Calculated properties

Task: estimate the r2SCAN with HSE06 band edges + a polaron self-interaction correction result for a substitutional Nb impurity at the In site in ZnInGaO4 (space group R3m, no. 160).
Answer: zero-phonon line (ZPL) for hole capture at q = +1 2.54 eV, lattice relaxation energy for hole capture by the +1 charge state 0.79 eV, mean phonon energy E_ph for capture of a hole by the +1 charge state 69 meV, Huang–Rhys factor S (lower bound, hole capture, q = +1) 11.5, classical hole capture barrier (q = +1) 0.97 eV and photoluminescence linewidth at 300 K for recombination of a valence-band hole with the defect in charge state +1 0.59 eV

Task: estimate the r2SCAN+rVV10 result for the etch step (*Si)3Si• + Br2(g) → (*Si)3SiBr + Br(g) (the dangling bond taking Br from Br2) on H-Si(111) surface with each top Si atom singly terminated (1.15 nm² cell).
Answer: shift in the out-of-plane dipole per cell relative to the pre-step surface (positive toward vacuum, after reaction and loss of any volatile product) -0.11 e Å

Task: estimate the transition-state theory on HSE06-D3(BJ)//r2SCAN+rVV10 result for the reaction OH* + FC6H4NH2 → C6H5FN* + H2O on amorphous SiO2 surface with an OH density of 4.1 nm⁻² (1.45 nm² cell, gas at 10 Pa) (remark: r2SCAN+rVV10 missed its lab check on sticking probabilities; one patch of a glass that a learned potential made; the slab has a lower form).
Answer: Arrhenius parameter E_a for the rate constant from the adsorbed state at 250 °C 1.58 eV, base-10 logarithm of the unimolecular rate constant from the adsorbed state in s⁻¹ at 250 °C -2.6, log10 of the rate constant of the reverse reaction in s⁻¹ at 250 °C 3.2 and log10 of the probability of reaction per gas-surface collision at 250 °C -10.1

Task: estimate the DD-RSH-CAM result for a substitutional Pb impurity at the Al site in alpha-Al2O3 (remark: this method missed its lab check).
Answer: most positive thermodynamically stable charge state 1 e and lower limit of the stable charge states -1 e

Task: estimate the rev-vdW-DF2 result for the elementary step CC(O)O* + * → CO2* + C* on Ru(10-15).
Answer: C···C distance in the TS, breaking bond 2.15 Å, ν_imag of the transition state (magnitude, slab frozen) 472 cm-1, net charge on the adsorbate at the saddle point (Bader partitioning) -1.22 e and zero-point vibrational energy correction to the forward reaction barrier -0.07 eV

Q: What does r2SCAN give for an As substitutional in Ge (in its lowest form at each charge)?
A: The relaxation volume (charge state +1, electron reservoir at the VBM) is 2.8 Å³, the relaxation volume for q = +1, E_F at the CBM is 10.3 Å³, the biaxial strain coefficient of the formation energy ((001) plane, tensile strain positive) in charge state +1, Fermi energy at the valence-band maximum is -16 meV/% and the ∂E_form/∂ε for [110] uniaxial loading with free lateral relaxation, tensile strain positive, charge +1, Fermi energy at the VBM is -8 meV/%.

Task: estimate the r2SCAN result for cleavage through a sheet of La on Al sites in the (111) plane of Al (space group Fm-3m) (3.63 La per nm² or 1 per 4 primitive cells of the plane, neutral cell, cut between atomic planes 2.30 Å apart, with La in the crystal before cleaving) (remark: the guests by themselves already part the crystal).
Answer: partial charge on lanthanum from Bader analysis 1.00 e, d_min(La-Al) 3.092 Å and dilation normal to the plane of the sheet 1.62 Å

Task: estimate the r2SCAN+rVV10 result for an O atom (bonded to C and Ti; one of 4 alike) of gaseous tetramethoxotitanium (Ti(OMe)4) (isolated molecule).
Answer: r(O-C) 1.40 Å and r(O-Ti) 1.80 Å